Calculated properties

Formula & Space group & Theory & Result \\
\hline
BaMg3Zn & P21/m & r2SCAN & ρλ product along the least favorable axis 21.8 ×10⁻¹⁶ Ω m² \\
Nb₄AuSiC₂ & P6̄m2, No. 187 & r2SCAN & average Bader charge of Nb 1.44 e; average Bader charge of Au -1.09 e; average Bader charge of Si -0.91 e; average Bader charge of C -1.87 e \\
Hf₅TaRu₄ & P4/mmm, No. 123 & r2SCAN & free-carrier plasma frequency 4.01 eV; Fermi velocity v_F (rms) 5.08 ×10⁵ m/s; product of electrical resistivity ρ and carrier mean free path λ 16.6 ×10⁻¹⁶ Ω m²; minimum unscreened plasma frequency 2.61 eV; largest intraband plasma frequency 4.55 eV; ρλ product along the best axis 12.8 ×10⁻¹⁶ Ω m² \\
CsHBrCl & Ima2 & r2SCAN+rVV10 & shear modulus G 4.6 GPa; elastic modulus 12.5 GPa; ν 0.35; theoretical density 3.30 g/cc; bulk modulus of elasticity 13.3 GPa; universal anisotropic index 0.72 \\
C₁₈H₁₄ClN₃ & P1̄, No. 2 & r2SCAN+rVV10 & closest H–N contact distance 1.02 Å; closest C–H contact distance 1.08 Å; closest C–N contact distance 1.33 Å; NN C–C separation 1.38 Å; closest C–Cl contact distance 1.75 Å \\
RhPd₁₄Cu & Amm2, No. 38 & r2SCAN & calculated electronic band gap 0.00 eV \\
RbAuI₂Br & C2/m, No. 12 & r2SCAN+rVV10 & average Bader charge of Rb 0.86 e; average Bader charge of Au 0.16 e; average Bader charge of I -0.28 e; average Bader charge of Br -0.47 e \\
Ca₁₀(AsO₄)₆S & P3̄, No. 147 & r2SCAN shifted to the HSE06 gap & n(E ⊥ c) at 589 nm 1.81; refractive index at 589 nm for light polarized along c 1.80 \\